Formula, Symmetry, Functional, Compression modulus [GPa]
Cd2InVAs4 (cadmium indium vanadium arsenide), No. 82, PET-OMAD-S (machine-learned potential), 60
BaPbHf2O6, Pmm2, DFT-PBEsol, 161